Computed values

PBEsol gives InBAsSb (space group Pmm2) (-1% biaxial strain in the (001) plane) a lattice parameter a of 3.394 Å, a b lattice parameter of 4.007 Å, a length of lattice vector c of 6.490 Å, a theoretical density of 6.064 g/cc, an average distance from each atom to its closest neighbor of 2.272 Å and a smallest first-neighbour distance of boron of 2.055 Å.